Simulation summary

formula & space group & system & method & remark & result \\
\hline
AlGa5AsSb5 & #8 & - & GGA-PBE & - & length of lattice vector a 16.12 Å; lattice parameter b 4.337 Å; c-axis length 10.35 Å; conventional unit cell angle β 105.9 ° \\
Hf3O & R-3c & Se substituting for O, 1 in 8 & DFT-LDA & - & DOS within ~0.4 eV of E_F 0.552 states/eV per atom \\
lithium chloride & #71 & selenium-for-chlorine substitution, +1.5% (110) epitaxial strain, dopant fraction 1/27 & GGA-PBEsol & - & substitution energy E_sub 3.53 eV \\
NbWS2Se2 & P-6m2 & Ta substituting for Nb, 1 in 4 & PBE+D3(BJ) & - & substitution energy E_sub 0.15 eV \\
ZnFe2LiAs2 & #51 & - & PET-OMat-S (machine-learned potential) & without LO-TO splitting & highest phonon wavenumber at q = 0 (without LO–TO splitting) 383 cm⁻¹ \\
3R-Nb2CS2 & - & - & GGA-PBE & - & DOS within ~0.2 eV of E_F 0.293 states/eV per atom \\
α-SnO & P4/nmm & Al substituting for Sn, 1 in 16 & PBE+D3(BJ) & - & substitution energy E_sub -1.20 eV \\
ThRh2 & P63/mmc & (10-10) surface, 8.1 Å film & GGA-PBEsol & - & DOS within ~0.2 eV of E_F 0.743 states/eV per atom \\